Simulation summary

HSE06 (relaxed in HSE06) gives an O vacancy in amorphous InGaZnO4 of low density (5.24 g/cm³) (168-atom sample no. 7, Fermi level at the conduction band minimum, against ½O2) (remark: a learned potential made the glass; not checked against measurements; corrected for the glass's own relaxation; a lower path may be missing) a ΔE_f(min) + ΔE_m(long-range) for charge state +2 of 4.03 eV.